Simulation summary

aqueous conversion of [Zn(C4H13N3)(H2O)3]²⁺ (octahedral, singlet, ligand bound by 3 amine N) to [Zn(C4H13N3)(H2O)2]²⁺ (trigonal bipyramidal, singlet, ligand bound by 3 amine N), balanced by liquid water; ligand, in any protonation state: diethylenetriamine by LC-ωPBE-D3(BJ)/SMD//B3LYP-D4 with no outer waters (remark: not checked against measurements) -> ΔG°(25 °C) -16.8 kJ/mol
α-quartz SiO2, Zr_Si–As_Si pair, μ_tot(q = +1) = 0 μB, μ_tot(q = 0) = 1 μB by DD-r²SCAN (remark: one charge is never the lowest (negative U)) -> ΔQ in the one-dimensional configuration coordinate diagram (+1/0) 7.78 amu^½ Å, largest atom displacement on changing charge state, +1/0 0.77 Å
adsorbate-free Ru (0001) facet, C atom (bonded to 3 H and C) of intact adsorbed BuPO3H2, adsorption density 0.63 nm⁻² by r²SCAN ΔSCF on r²SCAN+rVV10 geometries (remark: its lab check passed, but had no case like this) -> C 1s core-level binding energy (CLBE, Fermi-level reference, aligned to one measured peak) 284.29 eV
aqueous [Hf(C3H6NO3)(OH)3(H2O)], distorted octahedral, singlet, ligand bound by 1 alcohol O and 1 carboxyl O, protonated at amine N; ligand, in any protonation state: L-serinate by B3LYP-D4/C-PCM with no outer waters -> distance from the most positive H to its bonded O atom 0.972 Å, vibrational ZPE 433.1 kJ/mol, coordination number of Hf 6
MoOBr* → MoBr* + O* on the Si-terminated Mo5Si3(110) surface by harmonic transition-state theory on RPBE//rev-vdW-DF2 (remark: the saddle has no imaginary mode on a rigid slab) -> log10 k_fwd (s⁻¹) at 200 °C 12.4, log10 k_fwd (s⁻¹) at 300 °C 12.5, log10 k_fwd (s⁻¹) at 400 °C 12.6, log10 of the backward rate constant in site⁻¹ s⁻¹ at 300 °C and unit coverages 11.7
non-crystalline In–Ga–Zn oxide with [In]:[Ga]:[Zn] = 3:2:1, O atom (bonded to 1 In and 2 Ga; 3.23 Å from the defect) at an O vacancy holding one H (charge -1; as H on metal; the missing O was bonded to 2 In, 1 Ga and 1 Zn; nearest metals Ga at 2.1 Å, In at 2.1 Å, Zn at 2.5 Å, In at 2.5 Å and In at 3.6 Å) by r²SCAN (remark: not checked against measurements; a learned potential made the glass; metals trap two of the electrons, and in HSE06 such forms are almost never as stable as charge +1; includes a lasting rearrangement of the glass; without the cell's charged background, about 0.2 eV higher per unit of positive charge; with the core hole its sign may differ) -> O 1s XPS binding energy shift (initial-state approximation) referenced to the mean of all O sites in the defect-free film -0.06 eV, initial-state O 1s core-level shift (CLS) from the same atom's binding energy in the pristine structure -0.12 eV
Mn diffusion along the Σ17 (410)[001] symmetric tilt grain boundary in fcc Cu by GGA-PBEsol (remark: the same calculation in r2SCAN missed its lab check) -> segregation energy relative to the most stable site in bulk Cu (negative = favourable) -0.40 eV
third transition state in the aqueous cleavage of the Zr-N bond of ZrF3-NHZr(OH)3 (a cluster model of the oxidised surface of a nitride of Zr) by H2O2 (keeping its O-O bond), 3 further explicit waters, etchant at 1 mol/L, a path on which the metal first binds the new group; at this point: Zr-N breaks and H transfer by ωB97M-V/SMD//B3LYP-D4 -> Zr-N Wiberg bond order (bond to the leaving group) 0.06, IAO-derived charge of the zirconium center 1.87 e, intrinsic atomic orbital (IAO) charge of the departing nitrogen -0.95 e